Computed values

La3SbAs2 in Immm
functional: r2SCAN meta-GGA
DOS within ~0.2 eV of E_F: 0.054 states/eV per atom

MgTiPtCu in F-43m
functional: GGA-PBEsol
DOS within ~0.2 eV of E_F: 0.798 states/eV per atom
average v_F: 3.114 10⁵ m/s
Voigt–Reuss–Hill shear modulus: 51.46 GPa
modulus of elasticity (Hill average): 137.9 GPa
second-order elastic constant C11: 175.7 GPa
second-order elastic constant C12: 128.2 GPa

ZrNi6Al in P4/mmm, at 4 GPa
functional: HSE06 hybrid DFT
DOS within ~0.2 eV of E_F: 0.445 states/eV per atom

Ti8Pd in I4/mmm
functional: HISS
DOS within ~0.2 eV of E_F: 1.163 states/eV per atom

Sr3InO in Pm-3m, on the lattice of Ba3InO
functional: v2-sregTM
DOS within ~0.2 eV of E_F: 0.839 states/eV per atom

MoPt2Au in P4/mmm, on the lattice of MoPt2Cu
functional: r2SCAN meta-GGA
DOS within ~0.2 eV of E_F: 0.489 states/eV per atom
average v_F: 5.636 10⁵ m/s

Sc2SeS in P6_3/mmc
functional: r2SCAN meta-GGA
DOS within ~0.2 eV of E_F: 0.378 states/eV per atom

Ga2Al2AsBi3 in P3m1, on the lattice of Ga2Al2AsSb3
functional: LAK
DOS within ~0.2 eV of E_F: 0.045 states/eV per atom

Ag2Cu3Ge in R-3m
functional: DFT-LDA
DOS within ~0.2 eV of E_F: 0.304 states/eV per atom

L12 TiCo3, -1.5% biaxial strain in the (001) plane
functional: r2SCAN meta-GGA
remark: doubtful
DOS within ~0.2 eV of E_F: 0.781 states/eV per atom
average v_F: 2.838 10⁵ m/s
DOS spin polarization near E_F: -91.87 %
maximum site-projected spin moment: 1.370 μ_B
ΔE vs. the undeformed cell: 2.164 meV/atom
⟨σ_∥⟩ (tension positive): -2.197 GPa

YMgLa2 in Fm-3m
functional: r2SCAN meta-GGA
DOS within ~0.2 eV of E_F: 1.160 states/eV per atom
average v_F: 3.248 10⁵ m/s
polarization-averaged intraband plasma energy: 3.349 eV
product of resistivity and electron mean free path, averaged over directions: 16.95 10⁻¹⁶ Ω m²

Ti3Pb in P63/mmc
functional: optB88-vdW
DOS within ~0.2 eV of E_F: 1.272 states/eV per atom

Ni2In3 in P-3m1, -0.8% uniaxial strain along [11-20]
functional: r2SCAN meta-GGA
DOS within ~0.2 eV of E_F: 0.310 states/eV per atom
ΔE vs. the undeformed cell: 0.399 meV/atom
uniaxial stress (+ tensile, − compressive): -1.008 GPa

La2AgCu in Fm-3m
functional: BEEF-vdW
DOS within ~0.2 eV of E_F: 1.114 states/eV per atom
average v_F: 3.208 10⁵ m/s

Au3Ag2In in P-6m2, +2.25% shear strain between [11-20] and [0001]
functional: r²SCAN+SOC
DOS within ~0.2 eV of E_F: 0.272 states/eV per atom
ΔE vs. the undeformed cell: 1.079 meV/atom
shear stress τ: 0.722 GPa

HfZrMoRh in F-43m
functional: optB88-vdW
DOS within ~0.2 eV of E_F: 0.812 states/eV per atom
average v_F: 3.990 10⁵ m/s

NbCd2Ag in P4/mmm
functional: HSE06 hybrid DFT
DOS within ~0.2 eV of E_F: 0.383 states/eV per atom
average v_F: 6.536 10⁵ m/s

rock-salt gallium arsenide in Fm-3m
functional: GGA-PBEsol
DOS within ~0.2 eV of E_F: 0.541 states/eV per atom
average v_F: 9.686 10⁵ m/s
energy relative to zinc blende: 267.6 meV/atom

MoIrZn in P4mm
functional: HISS+SOC
DOS within ~0.2 eV of E_F: 0.288 states/eV per atom

B19 VPt, -0.8% uniaxial strain along [010]
functional: r²SCAN+SOC
DOS within ~0.2 eV of E_F: 0.955 states/eV per atom
average v_F: 3.149 10⁵ m/s
ΔE vs. the undeformed cell: 1.440 meV/atom
uniaxial stress (+ tensile, − compressive): -4.091 GPa

Cd3SeC3 in P-6m2
functional: r2SCAN meta-GGA
DOS within ~0.2 eV of E_F: 0.302 states/eV per atom

YScSe2 in R3m
functional: mBEEF
DOS within ~0.2 eV of E_F: 0.287 states/eV per atom
average v_F: 2.823 10⁵ m/s

Pd4AgGaP in P4/mmm
functional: GGA-PBEsol
DOS within ~0.2 eV of E_F: 0.389 states/eV per atom
Voigt–Reuss–Hill shear modulus: 55.33 GPa
modulus of elasticity (Hill average): 150.1 GPa
second-order elastic constant C11: 234.4 GPa
second-order elastic constant C12: 166.3 GPa
second-order elastic constant C13: 128.1 GPa

Zr6AuGa in Pm-3
functional: GGA-PBEsol
DOS within ~0.2 eV of E_F: 0.894 states/eV per atom
Voigt–Reuss–Hill shear modulus: 61.91 GPa
modulus of elasticity (Hill average): 158.4 GPa
second-order elastic constant C11: 228.9 GPa
second-order elastic constant C12: 64.80 GPa
second-order elastic constant C44: 51.20 GPa